Simulation summary

Formula, Space group, System, Method, Remark, Result
(0001)-oriented β-Si3N4 with a mixed surface termination of F (6.0 per nm²) and NH (6.0 per nm²), -, "ligand transfer F* + Hacac → acac* + HF, which hands acac to a top Si atom (originally bonded to 3 N and 1 F), periodic surface cell, 1.50 nm² in area", r²SCAN+rVV10, -, length of the new O-Si bond in the product 1.65 Å
a 4-atom Zn cluster on bare rutile TiO2(110), -, unreacted with the surface, r²SCAN+rVV10, this method missed its lab check; depends on the slab's thickness; the flat form isn't level, energy of the heaped or upright form less the flat-lying form 0.63 eV
TS3 for Si–N cleavage in SiF3-NHSiH3 (Si3N4 cluster model) by HF in water, -, "2 further explicit waters, etchant at 1 mol/L, associative path; at this point: Si-O forms", ωB97M-V/SMD//B3LYP-D4, -, Si-N Wiberg bond order (bond to the leaving group) 0.47; intrinsic atomic orbital charge on the central Si 2.05 e; intrinsic atomic orbital charge on the leaving N -0.96 e; Si-O Wiberg bond order (forming bond) 0.05
monoclinic ZrO2, -, "Ge_Zr–Mg_Zr center, spin-1/2 center with charge -1 and roughly C1 symmetry", r²SCAN on HSE06 geometries, this charge is never the stable one, net spin on all the Ge atoms -0.01 electrons; net spin on all the Mg atoms 0.00 electrons; net spin on all the O atoms 1.03 electrons; net spin on all the Zr atoms -0.02 electrons
GaAs, -, "Si_As–V_As center, lowest formation energy configuration for each q", r²SCAN, -, transition level above valence band (+2/0) 0.04 eV; pressure coefficient of the transition level's height above the valence band (+2/0) -95 meV/GPa; pressure coefficient of the transition level's depth below the conduction band (+2/0) 205 meV/GPa
"bare, unpassivated (10-10) AlN", -, "surface Al atom (bonded to 4 N; level with the adsorbate-free surface's top heavy atom) beside reacted F2 (split into 2 × F (on Al)), surface concentration Γ = 1.08 nm⁻²", HSE06 ΔSCF on r²SCAN+rVV10 geometries, "its lab check passed, but had no case like this; its calibration, in a metal, may not carry over; other products may be lower", "core-level Al 2p3/2 binding energy (from the vacuum level of the adsorbate-free surface, calibrated to one measured line) 77.75 eV"
the product complex of the gas-phase abstraction Mo((CH3)3CN)2Cl2 + CH3 → Mo((CH3)3CN)2Cl + CH3Cl, -, doublet, ωB97X-D3(BJ), -, Mo-Cl distance (bond that the reaction breaks) 2.59 Å; Mo-Cl Mayer bond order (bond that the reaction breaks) 0.35; C-Cl distance (bond that the reaction forms) 1.79 Å; C-Cl Mayer bond order (bond that the reaction forms) 0.89
"layered hexagonal AlN co-doped with 16.7 cat% Ca and 16.7 cat% Zr, held flat", -, "epitaxial constraint: wurtzite-phase (0001), biaxial strain +3%, single quasirandom configuration, Al32Ca8Zr8N48", HSE06 on r²SCAN+rVV10 geometries, not checked against measurements, energy relative to the wurtzite film 150.9 meV per formula unit
MgZnSe2, P-4m2, "B_Se defect, chemically ordered alloy", DD-RSH-CAM, this charge state isn't settled, "distance from the B atom to its nearest neighbour, Se (charge +3) 2.08 Å; displacement of the B atom from the lattice site (charge +3) 2.35 Å; distance from the B atom to its nearest neighbour, Zn (charge 0) 2.27 Å; displacement of the B atom from the lattice site (charge 0) 0.07 Å; distance from the B atom to its nearest neighbour, Zn (charge -1) 2.08 Å; displacement of the B atom from the lattice site (charge -1) 0.15 Å"
MnCl2(10-14), -, "reaction Mn(THF)* + 2 Cl* → Mn vacancy + MnCl2(THF)(g) at a top Mn atom (originally bonded to 5 Cl), periodic surface cell, 1.58 nm² in area", r²SCAN+rVV10, not checked against measurements, desorption energy of the etch product 2.81 eV
pristine (10-10) face of GaN, -, "ordered monolayer of the thiol C6H5F9S (R-SH → RS* + H*, R = 1H,1H,2H,2H-perfluorohexyl, H* on a surface anion), grafting density 3.04 molecules/nm², 1 per simulation cell", optB88-vdW on rev-vdW-DF2 geometries, this kind of calculation missed its lab check; such changes were mostly too negative, "change in work function on coating (the step in the vacuum level, with no band bending) 0.88 eV"
Cl_O in amorphous In-Ga-Zn-O (In:Ga:Zn = 2:3:1), -, at an O site with original bond lengths of 1.84 and 1.85 Å (Ga–O) and 2.16 Å (In–O), HISS, a learned potential made the glass; not checked against measurements; one site in one model, "Fermi level, counted upwards from the conduction band minimum, at which the ion takes two electrons and parts into a neutral O vacancy and a distant ion (charge +1) -0.41 eV"
pristine (010) surface of β-Ga2O3, -, "ordered monolayer of the sulfonic acid C12H26O3S (R-SO3H → RSO3* + H*, R = dodecyl, H* on a surface anion)", r²SCAN+rVV10 on rev-vdW-DF2 geometries, "not checked against measurements; the uncoated surface has a lower, rebuilt form; a small difference, which magnifies errors", "reaction energy per added molecule (on going from 1.46 to 2.91 per nm², negative if favourable) -3.7 eV; reaction energy per added molecule (on going from 2.91 to 4.37 per nm², negative if favourable) -3.6 eV"
TiSi, Pnma, "interstitial P diffusion, along [001], the slowest diffusion direction", RPBE + harmonic transition-state theory on rescaled r²SCAN geometries and vibrations, "not checked against measurements; most of the impurity would be trapped at vacancies, so a measured diffusivity would be lower", log10 of the diffusivity in m²/s (100 °C) -34.1; log10 of the diffusivity in m²/s (400 °C) -21.6; log10 of the diffusivity in m²/s (800 °C) -15.9; activation energy of diffusion (Arrhenius slope at 400 °C) 2.07 eV; log10 of the diffusion prefactor D0 in m²/s (400 °C) -6.2
free-standing (112) slab of tetragonal (P42/nmc) HfO2 with 8 cation layers, -, "indexed to lattice parameters 3.6, 3.6 and 5.2 Å, both faces N-substituted, each with 1 × (2 N for 3 O) per 36 Å² cell", HSE06 on r²SCAN+rVV10 geometries, not checked against measurements; it may have no barrier to the lower form; only metastable; the k-mesh can miss a band edge, "electron affinity (from the bulk band edge, mean of both faces) 0.69 eV"
Si-for-Se substitution in a freestanding 1T-phase ZrSe2 monolayer, -, -, rev-vdW-DF2, depends on the cell's size; such values missed their lab check, transition level above valence band (+1/0) 0.34 eV; transition level below conduction band (+1/0) 0.11 eV; transition level relative to the vacuum level (+1/0) -5.42 eV
intermediate species in the gas-phase formation of Ru(SiClF2)Cl(CO)3 from RuCl2(CO)3 and SiF2 via insertion, -, "singlet state, old and new bonds both present", ωB97X-D3(BJ), -, entropy at 298 K and 1 bar relative to the separated reactants -176.6 J/(mol K); total Hirshfeld charge on the first reactant's atoms -0.01 e
InF3(01-12), -, "reaction In* + 3 F* + 3 CH3SH(g) → In vacancy + In(SCH3)3(g) + 3 HF(g) at a top In atom (originally bonded to 6 F), 1.17 nm² cell", RPBE//r²SCAN+rVV10, r2SCAN+rVV10 missed its lab check on which materials etch, overall reaction energy per atom removed 2.56 eV
single-layer WSe2 stacked on polar single-layer CuBiP2Se6, -, "2×2 WSe2 overlayer on the face opposite Cu of a 1×1 polar layer strained to match it, polarization directed away from the overlayer", rev-vdW-DF2, not checked against measurements, electrostatic potential step (vacuum above minus below) -0.300 V
α-cristobalite SiO2(101) surface with 4.9 single silanol groups per nm², -, "N atom (in C6H16HfN2O; bonded to 2 C and Hf; N-C 1.45 Å, N-Hf 2.05 Å) of the adsorbed product of the step O-Hf(NEtMe)3* + O → O-HfO(NEtMe)2* + NEtMe (earlier: Hf(NEtMe)4 binds at O-H and loses NEtMe as HNEtMe), surface concentration Γ = 0.61 nm⁻²", PBEsol ΔSCF on r²SCAN+rVV10 geometries, not checked against measurements; the product may have lower forms, core-level N 1s binding-energy shift (relative to N bonded to 2 C and Hf in gaseous Hf(NEtMe)4) 0.87 eV
cubic BN, -, "Co_B defect, charge 0, spin 1, about Cs symmetry, nucleus: B with 4 N at 1.55 to 1.58 Å, 2.59 Å from the atom with the most spin, mean of 2 alike", HSE06, in a test radical the isotropic part was over 25% off the all-electron value, principal ¹¹B hyperfine value (smallest in size) 0.59 MHz; principal ¹¹B hyperfine value (middle in size) 0.82 MHz; principal ¹¹B hyperfine value (largest in size) 4.50 MHz; core-polarization part of the isotropic ¹¹B hyperfine coupling -0.05 MHz
amorphous In-Ga-Zn oxide (In:Ga:Zn = 3:2:1), -, "In atom (neighbours O at 2.12, 2.14, 2.15 and 2.19 Å; H at 1.76 Å; nearest metal Ga at 3.15 Å; 1.76 Å from the defect) at interstitial H (charge -1; as H on metal; nearest metals In at 1.8 Å, Zn at 2.1 Å, Ga at 2.7 Å, Zn at 3.1 Å and Ga at 3.5 Å)", HSE06 ΔSCF on r²SCAN geometries, "not checked against measurements; a learned potential made the glass; usually not the lowest form at this charge; without the cell's charged background, about 0.2 eV higher per unit of positive charge", core-level In 3d binding-energy shift (relative to its element's mean in the defect-free film) -0.34 eV
adsorbate-free Ta(110), -, "S atom (bonded to H and C, and to 2 Ta of the surface) of intact adsorbed EtSH, surface concentration Γ = 0.81 nm⁻²", PBEsol ΔSCF on r²SCAN+rVV10 geometries, "its lab check passed, but had no case like this; at best metastable, as a reacted form is lower", "core-level S 2p3/2 binding energy (from the Fermi level, calibrated to one measured line) 163.79 eV"
amorphous In-Zn oxide (In:Zn = 1:5), -, "O atom (bonded to 4 Zn; 2.78 Å from the defect) at an O vacancy with one H 2.3 Å away (charge -1; as H on metal; the missing O was bonded to 1 In and 4 Zn; the metals nearest to the vacant site are Zn at 1.5 Å, Zn at 1.7 Å, Zn at 2.0 Å, Zn at 2.4 Å and In at 2.4 Å)", r²SCAN, "such values missed their lab check; a learned potential made the glass; it may ionize in a larger cell; metals trap two of the electrons, and in HSE06 such forms are almost never as stable as charge +1", quadrupole coupling C_Q of ¹⁷O 3.78 MHz; field-gradient asymmetry η 0.35